Relaxed structures from a DFT study of the reaction GeCl2(g) + H* → GeHCl2* (insertion in a surface bond) at a surface Sn atom next to Ge on H-covered Ge(001)-2×1

They can include metastable forms and reference structures, such as a clean host or a free molecule. Learned potentials proposed many of the starting structures, and made any amorphous part.

A slab (Cl2Ge112H48Sn), relaxed in r2SCAN+rVV10 with the first 64 atoms held:
163
Lattice="16.001 0 0 0 16.001 0 0 0 27.5" pbc="T T F"
H 2 0.829 6
H 6 0.829 6
H 10.001 0.829 6
H 14.001 0.829 6
H 2 3.171 6
H 6 3.171 6
H 10.001 3.171 6
H 14.001 3.171 6
H 2 4.829 6
H 6 4.829 6
H 10.001 4.829 6
H 14.001 4.829 6
H 2 7.171 6
H 6 7.171 6
H 10.001 7.171 6
H 14.001 7.171 6
H 2 8.83 6
H 6 8.83 6
H 10.001 8.83 6
H 14.001 8.83 6
H 2 11.172 6
H 6 11.172 6
H 10.001 11.172 6
H 14.001 11.172 6
H 2 12.83 6
H 6 12.83 6
H 10.001 12.83 6
H 14.001 12.83 6
H 2 15.172 6
H 6 15.172 6
H 10.001 15.172 6
H 14.001 15.172 6
Ge 2 2 7
Ge 6 2 7
Ge 10.001 2 7
Ge 14.001 2 7
Ge 2 6 7
Ge 6 6 7
Ge 10.001 6 7
Ge 14.001 6 7
Ge 2 10.001 7
Ge 6 10.001 7
Ge 10.001 10.001 7
Ge 14.001 10.001 7
Ge 2 14.001 7
Ge 6 14.001 7
Ge 10.001 14.001 7
Ge 14.001 14.001 7
Ge 0 2 8.414
Ge 4 2 8.414
Ge 8.001 2 8.414
Ge 12.001 2 8.414
Ge 0 6 8.414
Ge 4 6 8.414
Ge 8.001 6 8.414
Ge 12.001 6 8.414
Ge 0 10.001 8.414
Ge 4 10.001 8.414
Ge 8.001 10.001 8.414
Ge 12.001 10.001 8.414
Ge 0 14.001 8.414
Ge 4 14.001 8.414
Ge 8.001 14.001 8.414
Ge 12.001 14.001 8.414
Ge 4.032 0 9.822
Ge 7.967 0 9.823
Ge 12.036 0 9.818
Ge 15.974 0 9.82
Ge 4.029 3.998 9.82
Ge 7.968 4.003 9.828
Ge 12.029 4 9.82
Ge 15.976 3.998 9.816
Ge 4.032 8 9.829
Ge 7.964 8.001 9.829
Ge 12.025 8 9.829
Ge 15.972 8.001 9.822
Ge 4.029 12.002 9.82
Ge 7.968 11.998 9.828
Ge 12.029 12.001 9.82
Ge 15.976 12.003 9.816
Ge 2.002 0 11.149
Ge 10.005 0 11.139
Ge 2.001 4.001 11.15
Ge 2.001 12 11.15
Ge 10.002 4.007 11.157
Ge 2 8 11.155
Ge 9.991 8 11.165
Ge 10.002 11.994 11.158
Ge 5.999 0 11.323
Ge 14.005 0 11.312
Ge 5.992 3.999 11.322
Ge 14.006 3.988 11.299
Ge 6.001 8 11.339
Ge 14.001 8 11.315
Ge 5.992 12.002 11.322
Ge 14.006 12.013 11.299
Ge 2.003 2 12.511
Ge 10.006 1.996 12.506
Ge 2.004 5.998 12.516
Ge 9.993 6.005 12.542
Ge 2.004 10.003 12.516
Ge 9.994 9.996 12.542
Ge 2.003 14 12.511
Ge 10.006 14.005 12.506
Ge 5.996 1.999 12.788
Ge 14.009 1.997 12.771
Ge 5.966 5.99 12.797
Ge 14.013 5.98 12.751
Ge 5.966 10.011 12.797
Ge 14.013 10.021 12.75
Ge 5.996 14.002 12.788
Ge 14.009 14.004 12.771
Ge 0.118 1.999 14.066
Ge 3.877 2.004 14.079
Ge 8.125 1.977 14.064
Ge 11.894 1.993 14.058
Ge 8.077 5.891 14.087
Ge 0.107 5.991 14.053
Ge 3.861 6.006 14.107
Ge 11.92 5.977 14.057
Ge 0.107 10.01 14.053
Ge 3.861 9.995 14.108
Ge 11.921 10.024 14.057
Ge 8.077 10.11 14.087
Ge 0.118 14.002 14.066
Ge 3.877 13.997 14.079
Ge 8.125 14.024 14.064
Ge 11.893 14.007 14.058
Ge 0.748 0 15.328
Ge 3.244 0 15.334
Ge 8.766 0 15.332
Ge 11.26 0 15.328
Ge 0.74 3.999 15.328
Ge 3.234 3.996 15.35
Ge 11.268 3.986 15.329
Ge 0.704 8 15.303
Ge 0.74 12.001 15.328
Ge 11.268 12.014 15.33
Ge 8.775 3.936 15.351
Ge 3.189 8 15.356
Sn 8.836 8.001 15.409
Ge 11.493 8.001 15.352
Ge 3.235 12.005 15.35
Ge 8.775 12.065 15.351
H 0.146 8 16.736
H 0.207 -0.001 16.768
H 3.775 0 16.777
H 8.227 0 16.772
H 11.802 0 16.768
H 8.248 3.94 16.792
H 0.187 4 16.764
H 3.754 3.981 16.795
H 11.811 3.985 16.769
H 3.627 8.001 16.818
H 12.116 8.001 16.757
H 0.187 12 16.764
H 3.755 12.021 16.795
H 11.811 12.017 16.769
H 8.247 12.059 16.792
Cl 6.006 6.275 17.202
H 8.381 8.001 17.191
Cl 6.005 9.725 17.208
Ge 6.948 7.998 18.295

A slab (Cl2Ge112H48Sn), relaxed in r2SCAN+rVV10 with the first 64 atoms held:
163
Lattice="16.001 0 0 0 16.001 0 0 0 27.5" pbc="T T F"
H 2 0.829 6
H 6 0.829 6
H 10.001 0.829 6
H 14.001 0.829 6
H 2 3.171 6
H 6 3.171 6
H 10.001 3.171 6
H 14.001 3.171 6
H 2 4.829 6
H 6 4.829 6
H 10.001 4.829 6
H 14.001 4.829 6
H 2 7.171 6
H 6 7.171 6
H 10.001 7.171 6
H 14.001 7.171 6
H 2 8.83 6
H 6 8.83 6
H 10.001 8.83 6
H 14.001 8.83 6
H 2 11.172 6
H 6 11.172 6
H 10.001 11.172 6
H 14.001 11.172 6
H 2 12.83 6
H 6 12.83 6
H 10.001 12.83 6
H 14.001 12.83 6
H 2 15.172 6
H 6 15.172 6
H 10.001 15.172 6
H 14.001 15.172 6
Ge 2 2 7
Ge 6 2 7
Ge 10.001 2 7
Ge 14.001 2 7
Ge 2 6 7
Ge 6 6 7
Ge 10.001 6 7
Ge 14.001 6 7
Ge 2 10.001 7
Ge 6 10.001 7
Ge 10.001 10.001 7
Ge 14.001 10.001 7
Ge 2 14.001 7
Ge 6 14.001 7
Ge 10.001 14.001 7
Ge 14.001 14.001 7
Ge 0 2 8.414
Ge 4 2 8.414
Ge 8.001 2 8.414
Ge 12.001 2 8.414
Ge 0 6 8.414
Ge 4 6 8.414
Ge 8.001 6 8.414
Ge 12.001 6 8.414
Ge 0 10.001 8.414
Ge 4 10.001 8.414
Ge 8.001 10.001 8.414
Ge 12.001 10.001 8.414
Ge 0 14.001 8.414
Ge 4 14.001 8.414
Ge 8.001 14.001 8.414
Ge 12.001 14.001 8.414
Ge 4.03 0 9.82
Ge 7.969 0 9.821
Ge 12.04 0.001 9.816
Ge 15.973 0 9.821
Ge 4.024 3.997 9.815
Ge 7.972 4.002 9.824
Ge 12.034 4 9.819
Ge 15.972 3.998 9.818
Ge 4.032 8.002 9.827
Ge 7.968 8.002 9.828
Ge 12.025 8.003 9.832
Ge 15.968 8.002 9.825
Ge 4.027 12.002 9.82
Ge 7.972 11.998 9.828
Ge 12.03 11.997 9.825
Ge 15.972 12.001 9.822
Ge 10.009 0.002 11.133
Ge 1.999 3.998 11.148
Ge 2.002 15.999 11.149
Ge 10.007 4.004 11.151
Ge 1.999 8.004 11.153
Ge 9.991 8.01 11.17
Ge 2 11.998 11.152
Ge 10.002 11.989 11.165
Ge 5.997 -0.001 11.315
Ge 14.005 -0.001 11.316
Ge 5.99 3.988 11.304
Ge 14.006 3.993 11.31
Ge 6.003 8.008 11.331
Ge 13.998 8.004 11.326
Ge 5.993 12.006 11.316
Ge 14.004 12.004 11.316
Ge 2.001 1.998 12.511
Ge 10.006 1.996 12.504
Ge 1.996 5.999 12.509
Ge 10.007 6.004 12.526
Ge 2.004 10.002 12.522
Ge 2.003 13.999 12.513
Ge 10.013 14.009 12.496
Ge 9.987 9.998 12.566
Ge 5.997 1.996 12.778
Ge 14.006 1.998 12.778
Ge 5.968 5.982 12.759
Ge 14.01 5.988 12.769
Ge 5.977 10.018 12.793
Ge 14.003 10.012 12.783
Ge 5.998 14.005 12.778
Ge 14.005 14.003 12.779
Ge 8.075 5.888 14.035
Ge 8.128 14.026 14.038
Ge 0.12 1.998 14.07
Ge 3.881 1.997 14.072
Ge 8.121 1.972 14.057
Ge 11.887 1.993 14.064
Ge 0.116 5.997 14.069
Ge 3.87 5.999 14.074
Ge 11.908 5.989 14.075
Ge 0.117 10.004 14.074
Ge 3.874 10.003 14.1
Ge 11.901 10.02 14.099
Ge 8.066 10.123 14.115
Ge 0.119 14 14.07
Ge 3.883 13.997 14.076
Ge 11.889 14.001 14.064
Ge 8.76 3.945 15.325
Ge 0.749 3.998 15.331
Ge 3.244 3.997 15.332
Ge 11.255 3.988 15.331
Ge 0.745 7.998 15.329
Ge 3.241 7.995 15.346
Ge 0.75 12.004 15.337
Ge 0.753 15.999 15.332
Ge 3.248 15.998 15.333
Ge 8.758 15.995 15.322
Ge 11.252 15.998 15.328
Sn 8.78 7.981 15.414
Ge 11.443 7.993 15.395
Ge 3.244 12.006 15.353
Ge 11.25 12.024 15.357
Ge 8.758 12.094 15.363
H 0.215 -0.001 16.773
H 3.783 0.002 16.775
H 11.788 0.001 16.769
H 0.212 3.998 16.772
H 3.781 4.001 16.774
H 8.208 3.978 16.761
H 11.779 3.985 16.777
H 0.202 7.992 16.768
H 3.759 7.972 16.79
H 12.06 7.975 16.799
H 0.202 12.007 16.774
H 3.77 12.021 16.795
H 11.801 12.049 16.79
H 8.198 12.172 16.781
H 8.211 15.989 16.758
H 8.109 7.755 17.108
Cl 6.188 9.992 17.38
Cl 9.515 10.007 18.333
Ge 7.657 8.761 18.555

A slab (Cl2Ge112H48Sn), relaxed in r2SCAN+rVV10 with the first 64 atoms held:
163
Lattice="16.001 0 0 0 16.001 0 0 0 27.5" pbc="T T F"
H 2 0.829 6
H 6 0.829 6
H 10.001 0.829 6
H 14.001 0.829 6
H 2 3.171 6
H 6 3.171 6
H 10.001 3.171 6
H 14.001 3.171 6
H 2 4.829 6
H 6 4.829 6
H 10.001 4.829 6
H 14.001 4.829 6
H 2 7.171 6
H 6 7.171 6
H 10.001 7.171 6
H 14.001 7.171 6
H 2 8.83 6
H 6 8.83 6
H 10.001 8.83 6
H 14.001 8.83 6
H 2 11.172 6
H 6 11.172 6
H 10.001 11.172 6
H 14.001 11.172 6
H 2 12.83 6
H 6 12.83 6
H 10.001 12.83 6
H 14.001 12.83 6
H 2 15.172 6
H 6 15.172 6
H 10.001 15.172 6
H 14.001 15.172 6
Ge 2 2 7
Ge 6 2 7
Ge 10.001 2 7
Ge 14.001 2 7
Ge 2 6 7
Ge 6 6 7
Ge 10.001 6 7
Ge 14.001 6 7
Ge 2 10.001 7
Ge 6 10.001 7
Ge 10.001 10.001 7
Ge 14.001 10.001 7
Ge 2 14.001 7
Ge 6 14.001 7
Ge 10.001 14.001 7
Ge 14.001 14.001 7
Ge 0 2 8.414
Ge 4 2 8.414
Ge 8.001 2 8.414
Ge 12.001 2 8.414
Ge 0 6 8.414
Ge 4 6 8.414
Ge 8.001 6 8.414
Ge 12.001 6 8.414
Ge 0 10.001 8.414
Ge 4 10.001 8.414
Ge 8.001 10.001 8.414
Ge 12.001 10.001 8.414
Ge 0 14.001 8.414
Ge 4 14.001 8.414
Ge 8.001 14.001 8.414
Ge 12.001 14.001 8.414
Ge 4.031 0 9.822
Ge 7.963 0.001 9.824
Ge 12.033 0 9.816
Ge 15.975 -0.001 9.817
Ge 4.029 3.998 9.823
Ge 7.969 4.002 9.829
Ge 12.029 4.001 9.824
Ge 15.976 3.999 9.818
Ge 4.033 8 9.826
Ge 7.963 7.999 9.828
Ge 12.025 8.001 9.825
Ge 15.973 8.002 9.819
Ge 4.031 12.002 9.82
Ge 7.972 12 9.826
Ge 12.031 12 9.822
Ge 15.975 12.002 9.818
Ge 2.002 0 11.15
Ge 10.001 -0.001 11.139
Ge 2.002 12.001 11.149
Ge 2.001 3.999 11.154
Ge 10.001 4.011 11.162
Ge 2.001 7.998 11.15
Ge 9.991 8.003 11.161
Ge 10.004 11.992 11.157
Ge 5.994 0.004 11.327
Ge 5.996 3.994 11.325
Ge 14.006 3.997 11.306
Ge 5.998 7.995 11.337
Ge 14.001 8.008 11.308
Ge 5.997 12.007 11.318
Ge 14.007 12.004 11.307
Ge 14.004 15.993 11.303
Ge 2.006 1.997 12.515
Ge 10.001 1.997 12.51
Ge 2.004 6 12.516
Ge 9.994 6.01 12.543
Ge 2 10 12.511
Ge 9.997 9.995 12.538
Ge 2.003 14.001 12.511
Ge 10.006 14.003 12.505
Ge 5.978 2 12.801
Ge 14.012 1.988 12.754
Ge 5.969 5.983 12.799
Ge 14.014 6.003 12.751
Ge 5.987 10.012 12.784
Ge 14.01 10.011 12.767
Ge 5.997 14.006 12.788
Ge 14.009 13.999 12.77
Ge 11.907 1.977 14.043
Ge 8.107 1.942 14.077
Ge 0.108 1.991 14.053
Ge 3.865 2.006 14.105
Ge 0.107 6.005 14.053
Ge 3.862 5.987 14.106
Ge 8.08 5.972 14.096
Ge 11.921 6.019 14.056
Ge 0.117 10.002 14.066
Ge 3.874 9.998 14.079
Ge 11.907 10.008 14.069
Ge 8.095 10.066 14.079
Ge 0.118 14 14.066
Ge 3.878 14.004 14.079
Ge 8.126 14.022 14.063
Ge 11.894 13.999 14.057
Ge 8.845 3.957 15.212
Ge 0.741 -0.001 15.327
Ge 0.704 3.998 15.306
Ge 11.334 3.994 15.294
Ge 0.74 7.999 15.325
Ge 3.237 8.001 15.345
Ge 0.747 12.001 15.329
Ge 3.242 12.001 15.335
Ge 8.762 12.045 15.329
Ge 11.258 12.008 15.328
Ge 3.235 15.998 15.348
Ge 11.273 15.994 15.326
Ge 3.187 3.995 15.359
Ge 11.417 8.008 15.383
Ge 8.783 15.983 15.351
Sn 8.759 8.022 15.569
H 0.144 3.997 16.739
H 0.189 0 16.763
H 11.822 0.002 16.763
H 3.628 3.993 16.821
H 8.419 3.961 16.786
H 11.791 3.984 16.763
H 0.191 7.998 16.762
H 3.758 8.016 16.79
H 12.118 8.002 16.752
H 0.206 12.001 16.769
H 3.774 12.001 16.778
H 8.228 12.038 16.772
H 11.794 12.017 16.77
H 3.754 15.982 16.793
H 8.258 15.973 16.792
Cl 6.038 2.238 17.12
Cl 6.03 5.666 17.165
H 8.199 8.063 17.189
Ge 7.107 3.942 18.097
